Computed values

La6C2SnSb (space group Fm-3m) | DFT (r2SCAN) | Poisson's ratio (Hill average) 0.236 | longitudinal speed of sound in a polycrystal 4.368 km/s | transverse speed of sound in a polycrystal 2.569 km/s | elastic Debye temperature 278.6 K
Ba2Zn2Ge (space group #15) | DFT (r2SCAN) | Poisson's ratio (Hill average) 0.353 | longitudinal speed of sound in a polycrystal 2.757 km/s | transverse speed of sound in a polycrystal 1.315 km/s | elastic Debye temperature 143.4 K
LaHg2Tl (space group #225) | DFT (PBEsol) | Poisson's ratio (Hill average) 0.390 | longitudinal speed of sound in a polycrystal 2.575 km/s | transverse speed of sound in a polycrystal 1.094 km/s | elastic Debye temperature 125.0 K
Rh7Ag (space group Fm-3m) | hybrid DFT (HSE06) | Poisson's ratio (Hill average) 0.290 | longitudinal speed of sound in a polycrystal 5.851 km/s | transverse speed of sound in a polycrystal 3.182 km/s | elastic Debye temperature 439.4 K
Ba2ZrPdO6 (space group Fm-3m) | DFT (PBEsol) | Poisson's ratio (Hill average) 0.254 | longitudinal speed of sound in a polycrystal 6.498 km/s | transverse speed of sound in a polycrystal 3.732 km/s | elastic Debye temperature 518.0 K
MgSc2Fe (space group #123) | hybrid DFT (HSE06) | Poisson's ratio (Hill average) 0.191 | longitudinal speed of sound in a polycrystal 6.383 km/s | transverse speed of sound in a polycrystal 3.945 km/s | elastic Debye temperature 483.5 K
SrGeCl6 (space group #225) | rev-vdW-DF2 | Poisson's ratio (Hill average) 0.352
TiWMoCo (space group #44), in the unit cell of TiNbMoCo | DFT (r2SCAN) | Poisson's ratio (Hill average) 0.321 | longitudinal speed of sound in a polycrystal 5.382 km/s | transverse speed of sound in a polycrystal 2.762 km/s | elastic Debye temperature 373.5 K
Be2Ge (space group #225) | DFT (r2SCAN) | Poisson's ratio (Hill average) 0.227 | longitudinal speed of sound in a polycrystal 6.851 km/s | transverse speed of sound in a polycrystal 4.073 km/s | elastic Debye temperature 573.4 K
RbFeF6 (space group #166), in the unit cell of RbRuF6 | DFT (PBEsol) (remark: doubtful: two programs disagree under PBEsol) | Poisson's ratio (Hill average) 0.302 | longitudinal speed of sound in a polycrystal 2.197 km/s | transverse speed of sound in a polycrystal 1.169 km/s | elastic Debye temperature 153.1 K
CdYCu4 (space group #216) | DFT (r2SCAN) | Poisson's ratio (Hill average) 0.300 | longitudinal speed of sound in a polycrystal 4.703 km/s | transverse speed of sound in a polycrystal 2.512 km/s | elastic Debye temperature 336.4 K
Li2MoO4 (space group #227) | DFT (PBEsol) | Poisson's ratio (Hill average) 0.274 | longitudinal speed of sound in a polycrystal 5.591 km/s | transverse speed of sound in a polycrystal 3.120 km/s | elastic Debye temperature 471.7 K